First-principles data

| compound | space group | case | functional | remark | solution energy of Rh relative to bulk Rh [eV] |
|---|---|---|---|---|---|
| TiB2 | P6/mmm | interstitial Rh | optB86b-vdW on r²SCAN geometries | not checked against measurements; may not be converged with the cell's size; it pushes an atom of B off its site | 9.51 |